{"compound": "rhombohedral Y4CdAs4S", "space_group": "R3m", "system": "+1% uniaxial strain along [0001]", "method": "DFT (PBE)", "average electron effective mass [m0]": 0.35}